DFT results

2H-NbLiSe2; r²SCAN+rVV10; atomic volume: 18.0 A^3/atom
ZrNi2Cu (Cmcm); DFT-r2SCAN; total magnetic moment per atom: 0.00 μ_B/atom
TiOSe (P4/nmm); r²SCAN+rVV10; ΔH_f: -2.20 eV atom⁻¹
CoTiH4 (P4/nmm); DFT-r2SCAN; total magnetic moment per atom: 0.00 μ_B/atom
ZnOs7B2 (P-3m1); DFT-PBE; atomic volume: 12.8 A^3/atom
RbTaTe3 (P63/mmc); r²SCAN+rVV10; ρ: 6.32 g/cm³; energy above the lowest-energy combination of other phases: -5 meV per atom; cohesive energy (E_coh): 4.02 eV atom⁻¹; electronic DOS g(E_F): 0.39 per eV per atom
Fe7Ca2O11 (C2/m); r²SCAN+U; ΔH_f: -1.96 eV atom⁻¹
WMg3N4 (P2/c); DFT-r2SCAN; ρ: 6.40 g/cm³; energy above the lowest-energy combination of other phases: 83 meV per atom; cohesive energy (E_coh): 5.02 eV atom⁻¹
Co2LuSi2 (I4/mmm); DFT-r2SCAN; B_0: 167 GPa
Na3VF6 (P21/c); r²SCAN+U; ρ: 3.15 g/cm³; energy above the lowest-energy combination of other phases: -17 meV per atom; vs experimental value: density = 3.09 g/cm³ (cryolite, powder)
CuBeInS3 (Cc); DFT-HSE06; computed minimum direct band gap: 2.03 eV
CuPt-ordered InAs0.5P0.5 (R3m); DFT-HSE06; computed minimum direct band gap: 0.83 eV
Ag3Co2Cl10 (R-3); r²SCAN+U (remark: the magnetic order is undecided); total magnetic moment per atom: 0.20 μ_B/atom
TaO2F (P21/c); r²SCAN+rVV10; ΔH_f: -3.24 eV atom⁻¹
Bi2Au3NaRb2 (R3m); r²SCAN+rVV10; B_0: 24 GPa
NiLaSrO4 (I4mm); r²SCAN+U (remark: the magnetic order is undecided); maximum on-site magnetic moment: 1.19 μ_B; saturation magnetic polarisation J_s: 0.13 T; magnitude of the spin polarization at the Fermi level: 100 %; ferromagnetic stabilization energy relative to the lowest competing magnetic order: 3 meV per magnetic atom
Mo3CsTe6 (P-1); r²SCAN+rVV10; ρ: 6.10 g/cm³; energy above the lowest-energy combination of other phases: 23 meV per atom; cohesive energy (E_coh): 3.84 eV atom⁻¹; electronic DOS g(E_F): 0.14 per eV per atom
NpP2 (I4mm); DFT-r2SCAN; maximum on-site magnetic moment: 3.07 μ_B; saturation magnetic polarisation J_s: 0.02 T; magnitude of the spin polarization at the Fermi level: 7 %; ferromagnetic stabilization energy relative to the lowest competing magnetic order: -9 meV per magnetic atom
VFe2LiS4 (P-42m); r²SCAN+rVV10; atomic volume: 19.4 A^3/atom
Zr3Sc2Si4 (P21/c); DFT-PBE; ΔH_f: -0.83 eV atom⁻¹
Ga2EuH8 (I-4); DFT-r2SCAN; ΔH_f: -0.17 eV atom⁻¹
KNiVSe3 (Cmcm); DFT-r2SCAN; ρ: 4.79 g/cm³; energy above the lowest-energy combination of other phases: 30 meV per atom; cohesive energy (E_coh): 3.86 eV atom⁻¹; electronic DOS g(E_F): 0.25 per eV per atom
GaNaK2P2 (Ibam); r²SCAN+rVV10; B_0: 29 GPa
CdTeO3 (R-3); r²SCAN+rVV10; B_0: 38 GPa